According to B2GP-PLYP-D3(BJ)//ωB97X-D3(BJ), Sn–I bond scission on electron attachment to gas-phase SnI giving Sn⁻ and neutral I (remark: not checked against measurements) has a 0 K thermochemical limit for the reaction of 1.71 eV.